Simulation summary

formula & space group & case & functional & result \\
\hline
Ti2Pt2S7Se & Cm & - & DFT (PBEsol) & computed E$_g$ 0.3 eV \\
CuSn$_3$O$_4$ & P4mm & - & vdW-DF-cx & computed E$_g$ 0.0 eV \\
lithium niobate-type zinc metagermanate & - & +1% isotropic strain within the (10$\bar{1}$0) plane & DFT (PBE) & hole effective mass m$_h$* harmonically averaged over directions 2.445 m_0; ΔE vs. the undeformed cell 1.929 meV per atom; mean in-plane stress (negative in compression) 3.312 GPa \\
HfCrTaN$_3$ & P3m1 & - & PET-OMat-S (machine-learned potential) & isotropic shear modulus μ (Hill approximation) 120.5 GPa; Hill-averaged Young's modulus 313.8 GPa; second-order elastic constant C$_{11}$ 440.5 GPa; second-order elastic constant C$_{12}$ 175.9 GPa; second-order elastic constant C$_{13}$ 201.4 GPa; second-order elastic constant C$_{33}$ 343.4 GPa \\